Computed values

The $\mathrm{V_{Ge}}$–$\mathrm{V_{Ge}}$ pair in Ge (at the measured lattice, charge -2, spin 1, about C2h symmetry, nucleus: Ge with 3 Ge at 2.49 to 2.51 Å, 3.35 Å from the atom with the most spin, mean of 2 alike) was studied in DD-PBE0 on HSE06 geometries (remark: the ground state is unsure; probably depends on the cell's size; the isotropic part lacks core polarization), where its isotropic hyperfine coupling A$_{iso}$ of the ⁷³Ge nucleus equals -44.1 MHz and its uniaxial part (A∥ − A$_{iso}$)/2 of the Ge-73 hyperfine tensor equals -1.24 MHz.
A vacancy of Si in zinc-blende SiGe (space group F-43m) (an ordered alloy, charge +1, spin 1/2, about C3v symmetry, nucleus: Ge with 3 Si at 2.41 Å, with the most spin) was studied in DFT-HSE06 (remark: sensitive to the k-mesh; rough, as it's sensitive to the k-mesh; the isotropic part lacks core polarization), where its isotropic hyperfine coupling A$_{iso}$ of the ⁷³Ge nucleus equals -182 MHz and its uniaxial part (A∥ − A$_{iso}$)/2 of the Ge-73 hyperfine tensor equals -20.1 MHz.
The $\mathrm{V_{O}}$–$\mathrm{V_{O}}$ pair in quartz-type GeO$_{2}$ (charge +1, spin 1/2, about C1 symmetry, nucleus: Ge with 3 O at 1.76 to 1.77 Å and 1 Ge at 2.56 Å, 2.56 Å from the atom with the most spin) was studied in DFT-HSE06 (remark: this charge is never the stable one; the isotropic part lacks core polarization), where its isotropic hyperfine coupling A$_{iso}$ of the ⁷³Ge nucleus equals -257 MHz and its uniaxial part (A∥ − A$_{iso}$)/2 of the Ge-73 hyperfine tensor equals -8.25 MHz.